Relaxed structures from a DFT study of Co(CO)3(NO) adsorbed on Co/Si-terminated CoSi(100) precovered with 5.1 CH3 per nm²

They can include metastable forms and reference structures, such as a clean host or a free molecule. Learned potentials proposed many of the starting structures, and made any amorphous part.

A slab (C9Co49H18NO4Si48), relaxed in rev-vdW-DF2 with the first 48 atoms held:
129
Lattice="12.4992 0 0 -3.1248 9.3744 0 0 0 27.5" pbc="T T F"
Co 0 2.219 6
Co 6.25 2.219 6
Co 3.125 5.344 6
Co 9.374 5.344 6
Co 0 8.469 6
Co 6.25 8.469 6
Si 0.983 0 6.055
Si 7.232 0 6.055
Si 4.107 3.125 6.055
Si 10.357 3.125 6.055
Si 0.983 6.25 6.055
Si 7.232 6.25 6.055
Si 4.687 0.58 6.874
Si 10.937 0.58 6.874
Co 2.468 1.562 6.929
Co 8.718 1.562 6.929
Si 1.562 3.704 6.874
Si 7.812 3.704 6.874
Co -0.657 4.687 6.929
Co 5.593 4.687 6.929
Si -1.562 6.829 6.874
Si 4.687 6.829 6.874
Co 2.468 7.812 6.929
Co 8.718 7.812 6.929
Co 4.687 2.468 8.21
Co 10.937 2.468 8.21
Co 1.562 5.593 8.21
Co 7.812 5.593 8.21
Co -1.562 8.718 8.21
Co 4.687 8.718 8.21
Si 0.58 1.562 8.264
Si 6.829 1.562 8.264
Si 3.704 4.687 8.264
Si 9.954 4.687 8.264
Si 0.58 7.812 8.264
Si 6.829 7.812 8.264
Co 5.344 0 9.138
Co 11.594 0 9.138
Si 3.125 0.983 9.084
Si 9.374 0.983 9.084
Co 2.219 3.125 9.138
Co 8.469 3.125 9.138
Si 0 4.107 9.084
Si 6.25 4.107 9.084
Co -0.906 6.25 9.138
Co 5.344 6.25 9.138
Si 3.125 7.232 9.084
Si 9.374 7.232 9.084
Co 0.009 2.223 10.43
Co 6.267 2.219 10.418
Co 3.139 5.348 10.403
Co 9.394 5.349 10.413
Co 0.002 8.478 10.412
Co 6.268 8.479 10.41
Si 0.985 0.017 10.512
Si 4.1 3.103 10.512
Si 10.364 3.104 10.505
Si 0.978 6.251 10.475
Si 7.237 6.26 10.466
Si 4.107 9.366 10.487
Si 4.652 0.557 11.306
Si 10.953 0.559 11.34
Co 8.774 1.525 11.335
Si 1.568 3.677 11.317
Si 7.843 3.69 11.28
Co -0.651 4.646 11.346
Co 5.583 4.65 11.338
Si -1.54 6.822 11.31
Si 4.688 6.781 11.316
Co 2.479 7.777 11.335
Co 8.755 7.773 11.34
Co 2.483 1.568 11.371
Co 1.573 5.574 12.531
Co 7.827 5.606 12.53
Co 4.704 8.648 12.55
Co 4.802 2.439 12.627
Co 10.955 2.47 12.638
Co -1.498 8.766 12.613
Si 6.976 1.516 12.73
Si 0.565 1.595 12.842
Si 3.677 4.71 12.791
Si 9.949 4.693 12.764
Si 0.593 7.806 12.773
Si 6.822 7.84 12.75
Si 6.408 3.958 13.448
Co -0.902 6.201 13.41
Co 2.356 9.311 13.365
Co 8.497 9.291 13.412
Co 8.511 3.076 13.468
Co 5.386 6.138 13.479
Co 2.191 3.128 13.592
Si 0.062 4.076 13.613
Si 9.5 7.173 13.575
Si 3.193 7.152 13.685
Si 9.486 0.905 13.771
Si 2.613 0.877 14.159
N 4.363 1.42 14.328
Co 4.505 3.345 14.869
O 5.202 0.567 15.054
C 5.04 5.061 15.103
C -0.542 4.906 15.246
H -0.976 5.979 15.171
H 8.433 8.879 15.242
C 2.286 3.348 15.348
C 8.785 7.786 15.251
C 8.445 3.551 15.415
C 2.678 6.997 15.523
C 8.959 0.434 15.555
H 8.269 4.617 15.619
H 7.917 7.205 15.59
H 7.897 0.668 15.725
H -1.347 4.348 15.739
O 5.523 5.968 15.734
H 1.653 7.369 15.659
H 5.982 8.73 15.707
H 9.436 3.269 15.8
C 2.229 0.313 15.926
H 7.687 2.954 15.941
H 0.31 5.028 15.924
H 2.739 5.957 15.872
H 9.578 7.779 16.012
H -0.728 8.603 16.015
H 3.356 7.615 16.132
H 1.184 0.535 16.184
H 9.568 0.99 16.286
C 5.002 2.942 16.505
O 1.96 3.479 16.468
H 2.887 0.827 16.642
O 5.33 2.71 17.583

A slab (C9Co49H18NO4Si48), relaxed in rev-vdW-DF2 with the first 48 atoms held:
129
Lattice="12.4992 0 0 -3.1248 9.3744 0 0 0 27.5" pbc="T T F"
Co 0 2.219 6
Co 6.25 2.219 6
Co 3.125 5.344 6
Co 9.374 5.344 6
Co 0 8.469 6
Co 6.25 8.469 6
Si 0.983 0 6.055
Si 7.232 0 6.055
Si 4.107 3.125 6.055
Si 10.357 3.125 6.055
Si 0.983 6.25 6.055
Si 7.232 6.25 6.055
Si 4.687 0.58 6.874
Si 10.937 0.58 6.874
Co 2.468 1.562 6.929
Co 8.718 1.562 6.929
Si 1.562 3.704 6.874
Si 7.812 3.704 6.874
Co -0.657 4.687 6.929
Co 5.593 4.687 6.929
Si -1.562 6.829 6.874
Si 4.687 6.829 6.874
Co 2.468 7.812 6.929
Co 8.718 7.812 6.929
Co 4.687 2.468 8.21
Co 10.937 2.468 8.21
Co 1.562 5.593 8.21
Co 7.812 5.593 8.21
Co -1.562 8.718 8.21
Co 4.687 8.718 8.21
Si 0.58 1.562 8.264
Si 6.829 1.562 8.264
Si 3.704 4.687 8.264
Si 9.954 4.687 8.264
Si 0.58 7.812 8.264
Si 6.829 7.812 8.264
Co 5.344 0 9.138
Co 11.594 0 9.138
Si 3.125 0.983 9.084
Si 9.374 0.983 9.084
Co 2.219 3.125 9.138
Co 8.469 3.125 9.138
Si 0 4.107 9.084
Si 6.25 4.107 9.084
Co -0.906 6.25 9.138
Co 5.344 6.25 9.138
Si 3.125 7.232 9.084
Si 9.374 7.232 9.084
Co 0.012 2.214 10.422
Co 6.273 2.221 10.405
Co 3.144 5.349 10.401
Co -0.009 8.471 10.424
Co 6.28 8.486 10.393
Si 4.106 3.127 10.469
Si 10.366 3.13 10.481
Co 9.397 5.356 10.47
Si 0.974 6.237 10.496
Si 7.238 6.277 10.484
Si -2.156 9.353 10.526
Si 4.122 9.361 10.479
Si 4.712 0.56 11.286
Si 10.943 0.574 11.319
Co 2.492 1.492 11.344
Si 1.589 3.665 11.306
Si 7.829 3.676 11.31
Co 5.572 4.696 11.323
Si 4.698 6.812 11.3
Co 2.51 7.764 11.327
Co 8.71 7.837 11.324
Co 8.735 1.518 11.36
Co -0.633 4.641 11.38
Si -1.572 6.828 11.351
Co 4.709 2.475 12.545
Co 1.638 5.568 12.545
Co 10.938 2.495 12.582
Co 7.73 5.588 12.582
Co 4.772 8.681 12.56
Si 6.818 1.514 12.733
Si 0.612 7.923 12.705
Co -1.58 8.71 12.686
Si 0.572 1.588 12.761
Si 9.903 4.605 12.843
Si 3.715 4.664 12.847
Si 6.93 7.806 12.913
Co -0.586 6.259 13.32
Co 2.274 3.007 13.376
Si 6.265 3.964 13.403
Co 2.249 9.321 13.401
Co 11.647 0.031 13.531
Co 8.397 3.033 13.466
Co 5.296 6.253 13.531
Si 3.262 0.924 13.613
Si 9.46 0.919 13.581
Si 3.177 7.169 13.575
Si 0.204 4.004 13.671
O 10.306 5.672 14.136
N 8.063 6.915 14.067
Si 9.806 7.348 14.303
Co 7.091 5.427 15.047
C 8.647 1.517 15.233
H 8.168 2.553 15.239
H 2.425 2.841 15.193
C 5.602 6.875 15.196
C 2.477 7.914 15.213
H 2.139 9.019 15.181
C 2.809 1.759 15.287
C 11.702 0.683 15.394
H 7.832 0.837 15.517
H 11.34 1.704 15.549
C -0.154 4.122 15.556
H 1.59 7.371 15.569
H 0.236 0.628 15.752
H -1.221 4.041 15.793
H 2.043 1.249 15.884
H 3.736 1.876 15.867
H 0.211 5.096 15.924
H 9.396 1.574 16.032
C 5.996 4.458 16.001
H 3.266 7.924 15.975
H 7.953 9.358 15.976
H 0.4 3.335 16.088
C -2.185 7.563 16.118
O 5.475 7.596 16.122
C 8.374 5.067 16.21
H -1.513 8.425 16.229
H -1.642 6.664 16.442
O 5.287 3.853 16.688
H 9.458 7.711 16.79
O 9.093 4.705 17.038

A slab (C9Co49H18NO4Si48), relaxed in rev-vdW-DF2 with the first 48 atoms held:
129
Lattice="12.4992 0 0 -3.1248 9.3744 0 0 0 27.5" pbc="T T F"
Co 0 2.219 6
Co 6.25 2.219 6
Co 3.125 5.344 6
Co 9.374 5.344 6
Co 0 8.469 6
Co 6.25 8.469 6
Si 0.983 0 6.055
Si 7.232 0 6.055
Si 4.107 3.125 6.055
Si 10.357 3.125 6.055
Si 0.983 6.25 6.055
Si 7.232 6.25 6.055
Si 4.687 0.58 6.874
Si 10.937 0.58 6.874
Co 2.468 1.562 6.929
Co 8.718 1.562 6.929
Si 1.562 3.704 6.874
Si 7.812 3.704 6.874
Co -0.657 4.687 6.929
Co 5.593 4.687 6.929
Si -1.562 6.829 6.874
Si 4.687 6.829 6.874
Co 2.468 7.812 6.929
Co 8.718 7.812 6.929
Co 4.687 2.468 8.21
Co 10.937 2.468 8.21
Co 1.562 5.593 8.21
Co 7.812 5.593 8.21
Co -1.562 8.718 8.21
Co 4.687 8.718 8.21
Si 0.58 1.562 8.264
Si 6.829 1.562 8.264
Si 3.704 4.687 8.264
Si 9.954 4.687 8.264
Si 0.58 7.812 8.264
Si 6.829 7.812 8.264
Co 5.344 0 9.138
Co 11.594 0 9.138
Si 3.125 0.983 9.084
Si 9.374 0.983 9.084
Co 2.219 3.125 9.138
Co 8.469 3.125 9.138
Si 0 4.107 9.084
Si 6.25 4.107 9.084
Co -0.906 6.25 9.138
Co 5.344 6.25 9.138
Si 3.125 7.232 9.084
Si 9.374 7.232 9.084
Co 0.036 2.241 10.403
Co 6.253 2.226 10.405
Si 10.385 3.109 10.448
Co 3.145 5.35 10.419
Co -0.002 8.461 10.423
Co 6.269 8.472 10.403
Si 4.102 3.143 10.486
Co 9.394 5.316 10.48
Si 0.979 6.225 10.51
Si 7.246 6.255 10.486
Si -2.145 9.364 10.477
Si 4.106 9.365 10.464
Si 4.695 0.551 11.298
Si 10.961 0.551 11.282
Co 2.483 1.519 11.327
Co 8.71 1.523 11.332
Si 1.594 3.693 11.325
Si 7.805 3.669 11.308
Co 5.606 4.719 11.348
Si 4.697 6.817 11.302
Co 2.492 7.755 11.34
Co 8.727 7.789 11.316
Co -0.626 4.678 11.43
Si -1.594 6.812 11.383
Co 10.942 2.429 12.524
Co 4.715 8.695 12.536
Co 4.697 2.476 12.559
Co 1.628 5.582 12.624
Co -1.561 8.754 12.584
Si 6.79 1.485 12.734
Si 9.929 4.428 12.674
Co 7.801 5.596 12.654
Si 0.588 7.83 12.72
Si 0.57 1.622 12.762
Si 6.861 7.88 12.763
Si 3.736 4.698 12.934
Co 11.598 0.007 13.423
Co 2.275 3.043 13.387
Si 6.248 3.96 13.396
Co 2.216 9.286 13.409
Si 9.454 0.907 13.531
Co 8.349 2.988 13.47
Co -0.795 6.296 13.505
Si 3.228 0.905 13.58
Co 5.428 6.245 13.559
Si 3.239 7.166 13.596
Si 0.183 4.029 13.72
N 8.814 6.164 14.12
O 10.123 5.288 14.16
Si 9.783 7.761 14.345
Co 7.424 5.171 15.101
H 2.359 2.818 15.185
H -0.32 6.683 15.19
C 5.723 6.757 15.229
C 2.61 7.937 15.248
H 2.175 9.009 15.189
H 11.3 0.349 15.253
C 8.828 1.51 15.256
C 2.695 1.715 15.252
H 8.376 2.557 15.299
C -1.251 7.251 15.533
C -0.271 3.733 15.566
C 8.776 8.838 15.611
H 8.056 0.848 15.671
H 1.805 7.349 15.709
H 1.867 1.212 15.768
H -0.108 2.672 15.81
H -1.313 3.991 15.792
H 9.685 1.585 15.942
H 3.581 1.775 15.9
C 6.308 4.089 15.908
H 3.453 8.044 15.942
H -0.834 8.2 15.9
H 0.397 4.342 16.198
O 5.649 7.372 16.229
H 8.068 8.209 16.166
H -2.987 9.279 16.298
H -1.629 6.646 16.37
O 5.64 3.398 16.557
C 8.311 5.394 16.588
O 8.892 5.474 17.584

A slab (C9Co49H18NO4Si48), relaxed in rev-vdW-DF2 with the first 48 atoms held:
129
Lattice="12.4992 0 0 -3.1248 9.3744 0 0 0 27.5" pbc="T T F"
Co 0 2.219 6
Co 6.25 2.219 6
Co 3.125 5.344 6
Co 9.374 5.344 6
Co 0 8.469 6
Co 6.25 8.469 6
Si 0.983 0 6.055
Si 7.232 0 6.055
Si 4.107 3.125 6.055
Si 10.357 3.125 6.055
Si 0.983 6.25 6.055
Si 7.232 6.25 6.055
Si 4.687 0.58 6.874
Si 10.937 0.58 6.874
Co 2.468 1.562 6.929
Co 8.718 1.562 6.929
Si 1.562 3.704 6.874
Si 7.812 3.704 6.874
Co -0.657 4.687 6.929
Co 5.593 4.687 6.929
Si -1.562 6.829 6.874
Si 4.687 6.829 6.874
Co 2.468 7.812 6.929
Co 8.718 7.812 6.929
Co 4.687 2.468 8.21
Co 10.937 2.468 8.21
Co 1.562 5.593 8.21
Co 7.812 5.593 8.21
Co -1.562 8.718 8.21
Co 4.687 8.718 8.21
Si 0.58 1.562 8.264
Si 6.829 1.562 8.264
Si 3.704 4.687 8.264
Si 9.954 4.687 8.264
Si 0.58 7.812 8.264
Si 6.829 7.812 8.264
Co 5.344 0 9.138
Co 11.594 0 9.138
Si 3.125 0.983 9.084
Si 9.374 0.983 9.084
Co 2.219 3.125 9.138
Co 8.469 3.125 9.138
Si 0 4.107 9.084
Si 6.25 4.107 9.084
Co -0.906 6.25 9.138
Co 5.344 6.25 9.138
Si 3.125 7.232 9.084
Si 9.374 7.232 9.084
Co 0.016 2.224 10.423
Co 6.261 2.216 10.415
Co 3.144 5.355 10.405
Co 9.392 5.36 10.409
Co -0.004 8.476 10.421
Co 6.27 8.465 10.407
Si 0.983 0.005 10.529
Si 4.099 3.1 10.518
Si 10.368 3.125 10.47
Si 0.979 6.259 10.478
Si 7.236 6.258 10.477
Si 4.11 9.353 10.498
Si 4.651 0.555 11.306
Si 10.939 0.562 11.318
Co 8.759 1.535 11.289
Si 1.575 3.676 11.314
Si 7.842 3.679 11.281
Co 5.575 4.647 11.349
Co -0.651 4.657 11.33
Si -1.561 6.825 11.33
Si 4.699 6.794 11.331
Co 2.501 7.778 11.347
Co 2.481 1.56 11.374
Co 8.746 7.783 11.361
Co 1.581 5.574 12.524
Co 7.819 5.561 12.536
Co 4.799 2.427 12.637
Co 10.963 2.495 12.561
Co 4.754 8.683 12.603
Si 6.97 1.51 12.738
Co -1.529 8.754 12.663
Si 0.57 1.603 12.832
Si 3.679 4.706 12.797
Si 9.934 4.693 12.766
Si 0.584 7.807 12.767
Si 6.867 7.77 12.783
Co -0.884 6.193 13.393
Co 2.352 9.305 13.367
Co 8.472 9.31 13.415
Co 8.502 3.005 13.5
Si 6.405 3.943 13.464
Co 5.379 6.139 13.493
Si 9.474 0.927 13.596
Co 2.191 3.125 13.594
Si 0.067 4.071 13.591
Si 3.201 7.157 13.69
Si 9.481 7.171 13.734
Si 2.585 0.87 14.185
N 4.343 1.403 14.333
Co 4.485 3.324 14.879
O 5.183 0.548 15.056
C 5.021 5.039 15.102
C 10.364 0.398 15.241
C -0.558 4.87 15.228
H -0.934 5.961 15.165
H 8.315 9.371 15.193
C 2.308 3.355 15.352
C 8.322 3.102 15.498
C 2.671 6.997 15.524
C 8.986 6.803 15.553
H 1.644 7.365 15.649
H -1.396 4.33 15.688
O 5.492 5.959 15.722
H 7.905 6.92 15.713
H 9.254 5.769 15.812
H 6.673 8.99 15.765
H 10.463 1.302 15.857
H 7.803 2.223 15.909
H 9.358 3.115 15.873
H 7.816 4.008 15.864
H 0.281 4.942 15.931
H 2.732 5.959 15.875
C 2.196 0.308 15.951
H -0.721 8.605 16.043
H 3.341 7.62 16.137
H 1.132 0.477 16.178
H 9.527 7.484 16.23
C 4.984 2.92 16.515
O 1.964 3.494 16.469
H 2.807 0.848 16.687
O 5.306 2.689 17.595

A slab (C9Co49H18NO4Si48), relaxed in rev-vdW-DF2 with the first 48 atoms held:
129
Lattice="12.4992 0 0 -3.1248 9.3744 0 0 0 27.5" pbc="T T F"
Co 0 2.219 6
Co 6.25 2.219 6
Co 3.125 5.344 6
Co 9.374 5.344 6
Co 0 8.469 6
Co 6.25 8.469 6
Si 0.983 0 6.055
Si 7.232 0 6.055
Si 4.107 3.125 6.055
Si 10.357 3.125 6.055
Si 0.983 6.25 6.055
Si 7.232 6.25 6.055
Si 4.687 0.58 6.874
Si 10.937 0.58 6.874
Co 2.468 1.562 6.929
Co 8.718 1.562 6.929
Si 1.562 3.704 6.874
Si 7.812 3.704 6.874
Co -0.657 4.687 6.929
Co 5.593 4.687 6.929
Si -1.562 6.829 6.874
Si 4.687 6.829 6.874
Co 2.468 7.812 6.929
Co 8.718 7.812 6.929
Co 4.687 2.468 8.21
Co 10.937 2.468 8.21
Co 1.562 5.593 8.21
Co 7.812 5.593 8.21
Co -1.562 8.718 8.21
Co 4.687 8.718 8.21
Si 0.58 1.562 8.264
Si 6.829 1.562 8.264
Si 3.704 4.687 8.264
Si 9.954 4.687 8.264
Si 0.58 7.812 8.264
Si 6.829 7.812 8.264
Co 5.344 0 9.138
Co 11.594 0 9.138
Si 3.125 0.983 9.084
Si 9.374 0.983 9.084
Co 2.219 3.125 9.138
Co 8.469 3.125 9.138
Si 0 4.107 9.084
Si 6.25 4.107 9.084
Co -0.906 6.25 9.138
Co 5.344 6.25 9.138
Si 3.125 7.232 9.084
Si 9.374 7.232 9.084
Co 0.021 2.221 10.416
Co 6.242 2.21 10.414
Co 3.147 5.362 10.413
Co 9.389 5.361 10.407
Co -0.015 8.472 10.426
Co 6.282 8.47 10.41
Si 4.094 3.096 10.534
Si 10.366 3.118 10.473
Si 0.976 6.259 10.479
Si 7.234 6.263 10.491
Si 4.115 9.346 10.49
Si -2.153 9.365 10.536
Si 4.632 0.569 11.285
Si 10.956 0.553 11.319
Co 8.781 1.507 11.32
Si 1.58 3.673 11.312
Si 7.832 3.685 11.283
Co -0.646 4.645 11.327
Co 5.588 4.643 11.325
Si -1.568 6.814 11.335
Si 4.718 6.811 11.303
Co 2.466 1.56 11.357
Co 2.49 7.78 11.361
Co 8.731 7.791 11.386
Co 1.577 5.563 12.523
Co 10.985 2.483 12.557
Co 7.82 5.58 12.55
Co 4.754 8.674 12.584
Si 6.938 1.536 12.656
Co 4.751 2.408 12.722
Co -1.568 8.723 12.684
Si 0.594 1.584 12.823
Si 3.681 4.721 12.752
Si 9.937 4.707 12.753
Si 0.569 7.807 12.758
Si 6.865 7.772 12.908
Co 2.361 9.322 13.329
Co 8.49 3.055 13.405
Co -0.869 6.173 13.39
Si 6.418 3.996 13.507
Co 5.341 6.141 13.487
Co 8.481 9.327 13.491
Si 9.508 0.919 13.604
Co 2.256 3.087 13.622
Si 0.091 4.046 13.58
Si 3.214 7.184 13.7
Si 9.463 7.136 13.753
N 4.29 1.125 14.069
Si 2.508 0.759 14.237
Co 4.649 4.201 14.828
O 5.163 0.826 15.043
H 8.284 2.724 15.15
C 8.739 1.66 15.21
C -0.55 4.806 15.227
H -0.935 5.892 15.166
C 5.296 5.905 15.345
C 11.537 0.338 15.45
C 2.338 3.332 15.356
C 2.56 7.078 15.499
H 7.897 1.059 15.581
C 9.023 6.651 15.558
H 1.519 7.425 15.565
H 11.588 1.415 15.674
H -1.394 4.248 15.657
H 9.083 5.556 15.653
H 8.007 6.965 15.829
H 9.316 9.228 15.826
H 0.273 4.877 15.949
H 2.618 6.045 15.873
H 9.507 1.772 15.984
H 7.549 9.268 15.966
C 2.392 0.285 16.064
H 3.184 7.719 16.14
H -0.899 8.576 16.161
C 5.183 3.338 16.271
O 5.594 6.477 16.335
H 9.73 7.11 16.266
H 3.352 0.535 16.538
O 2.116 3.458 16.498
H 1.592 0.817 16.592
O 5.627 2.862 17.224

A slab (C9Co49H18NO4Si48), relaxed in rev-vdW-DF2 with the first 48 atoms held:
129
Lattice="12.4992 0 0 -3.1248 9.3744 0 0 0 27.5" pbc="T T F"
Co 0 2.219 6
Co 6.25 2.219 6
Co 3.125 5.344 6
Co 9.374 5.344 6
Co 0 8.469 6
Co 6.25 8.469 6
Si 0.983 0 6.055
Si 7.232 0 6.055
Si 4.107 3.125 6.055
Si 10.357 3.125 6.055
Si 0.983 6.25 6.055
Si 7.232 6.25 6.055
Si 4.687 0.58 6.874
Si 10.937 0.58 6.874
Co 2.468 1.562 6.929
Co 8.718 1.562 6.929
Si 1.562 3.704 6.874
Si 7.812 3.704 6.874
Co -0.657 4.687 6.929
Co 5.593 4.687 6.929
Si -1.562 6.829 6.874
Si 4.687 6.829 6.874
Co 2.468 7.812 6.929
Co 8.718 7.812 6.929
Co 4.687 2.468 8.21
Co 10.937 2.468 8.21
Co 1.562 5.593 8.21
Co 7.812 5.593 8.21
Co -1.562 8.718 8.21
Co 4.687 8.718 8.21
Si 0.58 1.562 8.264
Si 6.829 1.562 8.264
Si 3.704 4.687 8.264
Si 9.954 4.687 8.264
Si 0.58 7.812 8.264
Si 6.829 7.812 8.264
Co 5.344 0 9.138
Co 11.594 0 9.138
Si 3.125 0.983 9.084
Si 9.374 0.983 9.084
Co 2.219 3.125 9.138
Co 8.469 3.125 9.138
Si 0 4.107 9.084
Si 6.25 4.107 9.084
Co -0.906 6.25 9.138
Co 5.344 6.25 9.138
Si 3.125 7.232 9.084
Si 9.374 7.232 9.084
Co 0.019 2.227 10.413
Co 6.268 2.227 10.414
Co 3.144 5.352 10.413
Co 9.393 5.352 10.414
Co 0.018 8.476 10.415
Co 6.268 8.476 10.414
Si 4.109 3.12 10.485
Si 10.358 3.121 10.484
Si 0.984 6.247 10.484
Si 7.234 6.245 10.486
Si -2.141 9.37 10.486
Si 4.108 9.371 10.485
Si 4.706 0.554 11.321
Si 10.956 0.555 11.319
Co 2.486 1.52 11.349
Co 8.736 1.522 11.348
Si 1.584 3.68 11.317
Si 7.831 3.68 11.32
Co -0.639 4.647 11.347
Co 5.611 4.646 11.349
Si -1.543 6.804 11.321
Si 4.707 6.805 11.319
Co 2.486 7.772 11.349
Co 8.736 7.771 11.349
Co 4.717 2.481 12.561
Co 10.967 2.482 12.56
Co 1.592 5.609 12.559
Co 7.842 5.609 12.563
Co -1.533 8.731 12.564
Co 4.717 8.734 12.562
Si 0.566 1.559 12.789
Si 6.815 1.56 12.791
Si 3.69 4.686 12.787
Si 9.939 4.684 12.79
Si 0.565 7.809 12.793
Si 6.815 7.81 12.788
Co 2.237 3.059 13.419
Co 8.483 3.059 13.423
Co -0.894 6.181 13.425
Co 5.36 6.183 13.422
Co 2.233 9.307 13.426
Co 8.482 9.31 13.423
Si 3.253 0.929 13.589
Si 9.502 0.931 13.585
Si 0.132 4.05 13.571
Si 6.378 4.054 13.586
Si 3.256 7.178 13.582
Si 9.501 7.18 13.588
H 2.198 2.749 15.211
H 8.451 2.741 15.22
C -0.493 4.773 15.25
H -0.934 5.841 15.215
H 5.313 5.857 15.214
H 2.19 8.971 15.223
H 8.427 9.003 15.204
C 2.607 1.667 15.256
C 8.867 1.664 15.26
C 5.725 4.778 15.255
C 2.622 7.9 15.258
C 8.848 7.925 15.252
H 1.789 1.085 15.701
H 8.055 1.076 15.711
H -1.288 4.164 15.703
H 4.902 4.191 15.689
H 1.814 7.304 15.706
H 8.033 7.338 15.699
H 9.725 1.741 15.946
H 0.374 4.86 15.921
H 3.478 7.982 15.943
H 9.697 8.014 15.945
H 3.458 1.739 15.951
H 6.572 4.848 15.953
O 8.855 5.011 17.279
O -0.29 8.219 17.296
C 9.708 5.444 17.919
C -0.756 7.381 17.93
O 0.529 3.952 18.798
C -0.255 4.792 18.85
Co -1.482 6.099 18.958
N -1.928 6.565 20.48
O -2.243 6.892 21.549

A slab (C9Co49H18NO4Si48), relaxed in rev-vdW-DF2 with the first 48 atoms held:
129
Lattice="12.4992 0 0 -3.1248 9.3744 0 0 0 27.5" pbc="T T F"
Co 0 2.219 6
Co 6.25 2.219 6
Co 3.125 5.344 6
Co 9.374 5.344 6
Co 0 8.469 6
Co 6.25 8.469 6
Si 0.983 0 6.055
Si 7.232 0 6.055
Si 4.107 3.125 6.055
Si 10.357 3.125 6.055
Si 0.983 6.25 6.055
Si 7.232 6.25 6.055
Si 4.687 0.58 6.874
Si 10.937 0.58 6.874
Co 2.468 1.562 6.929
Co 8.718 1.562 6.929
Si 1.562 3.704 6.874
Si 7.812 3.704 6.874
Co -0.657 4.687 6.929
Co 5.593 4.687 6.929
Si -1.562 6.829 6.874
Si 4.687 6.829 6.874
Co 2.468 7.812 6.929
Co 8.718 7.812 6.929
Co 4.687 2.468 8.21
Co 10.937 2.468 8.21
Co 1.562 5.593 8.21
Co 7.812 5.593 8.21
Co -1.562 8.718 8.21
Co 4.687 8.718 8.21
Si 0.58 1.562 8.264
Si 6.829 1.562 8.264
Si 3.704 4.687 8.264
Si 9.954 4.687 8.264
Si 0.58 7.812 8.264
Si 6.829 7.812 8.264
Co 5.344 0 9.138
Co 11.594 0 9.138
Si 3.125 0.983 9.084
Si 9.374 0.983 9.084
Co 2.219 3.125 9.138
Co 8.469 3.125 9.138
Si 0 4.107 9.084
Si 6.25 4.107 9.084
Co -0.906 6.25 9.138
Co 5.344 6.25 9.138
Si 3.125 7.232 9.084
Si 9.374 7.232 9.084
Co 0.02 2.227 10.416
Co 6.261 2.233 10.404
Co 3.129 5.347 10.425
Co 9.387 5.347 10.426
Co 0.029 8.483 10.426
Co 6.267 8.465 10.408
Si 0.994 0 10.489
Si 4.107 3.134 10.491
Si 10.346 3.131 10.472
Si 7.239 6.225 10.504
Si 0.982 6.256 10.491
Si 4.104 9.372 10.466
Si 10.963 0.524 11.293
Si 4.709 0.566 11.305
Co 8.721 1.516 11.326
Si 1.563 3.694 11.322
Si 7.822 3.68 11.337
Co 5.64 4.661 11.336
Si -1.541 6.805 11.323
Si 4.702 6.811 11.297
Co 8.754 7.747 11.346
Co 2.451 1.57 11.417
Co -0.662 4.69 11.361
Co 2.485 7.777 11.353
Co 10.912 2.415 12.526
Co 4.725 8.743 12.534
Co 4.695 2.461 12.559
Co 1.655 5.561 12.641
Co 7.85 5.588 12.627
Co -1.518 8.688 12.567
Si 0.566 1.506 12.789
Si 6.801 1.582 12.766
Si 3.848 4.656 12.804
Si 6.841 7.812 12.752
Si 0.609 7.865 12.824
Si 9.94 4.667 12.855
Co 8.5 3.019 13.402
Si -0.119 3.862 13.419
Co 5.415 6.215 13.445
Co 8.488 9.279 13.414
Co 2.274 9.27 13.491
Si 3.265 0.939 13.583
Si 9.475 0.868 13.559
Co 2.113 3.233 13.586
Co -0.831 6.192 13.581
Si 9.476 7.149 13.61
Si 3.331 7.217 13.581
Si 6.383 4.06 13.769
N 1.776 5.511 14.471
O 2.591 6.411 15.029
C 8.831 1.544 15.232
H 8.513 2.647 15.223
C 8.895 7.984 15.245
H 8.434 9.05 15.169
C 2.586 1.59 15.258
H 2.128 2.636 15.327
C -0.616 6.658 15.302
C 5.471 6.758 15.382
Co 0.402 4.793 15.453
H 5.376 7.842 15.549
C 2.29 9.298 15.5
H 1.789 0.937 15.643
H 7.966 0.993 15.621
C 5.971 3.695 15.604
H 6.466 6.441 15.723
H 5.36 0.965 15.839
H 6.188 2.645 15.836
H 4.915 3.906 15.829
H 8.111 7.418 15.763
H 9.76 8.132 15.901
H 1.459 8.731 15.941
H 3.228 8.86 15.878
H 9.654 1.535 15.96
H 3.421 1.632 15.972
H 4.715 6.24 15.985
C -0.977 4.007 16.214
H 6.6 4.329 16.247
O -0.666 7.39 16.224
O 10.609 3.593 16.786
C 1.241 4.986 17.021
O 1.786 5.047 18.03
